DFT results

Within r2SCAN on HSE06 geometries, interstitial Re (Re_i) in Si (charge -1, spin 1, about Td symmetry, nucleus: Si with 4 Si at 2.35 to 2.38 Å and 1 Re at 2.71 Å, 2.71 Å from the atom with the most spin, mean of 6 alike) (remark: sensitive to the k-mesh; rough, as it's sensitive to the k-mesh; the isotropic part lacks core polarization) is found to have an isotropic ²⁹Si hyperfine coupling a of 12.2 MHz and an axial ²⁹Si hyperfine coupling b (A∥ = a + 2b) of -0.52 MHz.